DFT results

Within DFT (PBEsol), InAl3AsSb3 (Cm) (+3% biaxial strain in the (001) plane, other dimensions held) (remark: without LO-TO splitting) is found to have a top optical phonon of 310 cm⁻¹.

BaO (No. 176) was studied in DFT (PBEsol), where its bulk modulus equals 38 GPa. In experiments on BaO (Fm-3m), the bulk modulus is 74.06 GPa (298 K, isothermal).

Within DFT (PBEsol), Ti2W (No. 164) is found to have a resistivity times mean free path, ρλ (in the basal plane) of 8.749 10⁻¹⁶ Ω m² and a resistivity times mean free path, ρλ (along c) of 4.495 10⁻¹⁶ Ω m².

Mg2Zn3S4Se (No. 119) was studied in PET-MAD-S 1.6 (machine-learned potential), where its shear modulus (Hill average) equals 26.65 GPa, its Young's modulus (Hill average) equals 70.32 GPa, its elastic constant C11 equals 110.5 GPa, its elastic constant C12 equals 29.40 GPa, its elastic constant C13 equals 53.77 GPa and its elastic constant C33 equals 89.50 GPa.

Within r2SCAN meta-GGA, ordered Mg0.75Cd0.25Se (No. 215) is found to have a calculated band gap of 2.6 eV.

NaBSiS4 (No. 82) was studied in DFT (PBEsol), where its elastic Debye temperature equals 345.4 K.

Within PET-MAD-S 1.6 (machine-learned potential), Tl4SiGe3P4 (No. 8) is found to have a shear modulus (Hill average) of 28.74 GPa, a Young's modulus (Hill average) of 74.21 GPa, a Poisson's ratio (Hill average) of 0.291, a longitudinal speed of sound in a polycrystal of 3.910 km/s, a transverse speed of sound in a polycrystal of 2.123 km/s and an elastic Debye temperature of 238.8 K.

Ba2LuPO6 (Fm-3m) was studied in HSE06 hybrid DFT, where its lattice constant a equals 7.945 Å, its density equals 7.636 g/cm³ and its mean distance to the nearest neighbour equals 2.009 Å.

LaCuSnS3 (No. 11) ((001) plane strained biaxially by +2%) was studied in DFT (PBEsol), where its longest distance from Cu to its first shell of neighbours equals 2.492 Å and its strain normal to the (001) plane equals -2.303 %.

Within r2SCAN meta-GGA, Ca2Pb3O8 (C2/m) is found to have a volume of 15 Å³ per atom.

SrPb3S4 (No. 65) was studied in r2SCAN meta-GGA, where its volume equals 27 Å³ per atom.

Within HSE06+BSE, LuTiSbO6 (No. 149) (same cell size and shape as LuHfSbO6) (remark: doubtful) is found to have a binding energy of the lowest direct exciton of 0.802 eV, an energy of the lowest bright exciton of 3.332 eV and a refractive index at 589 nm with excitons of 2.213.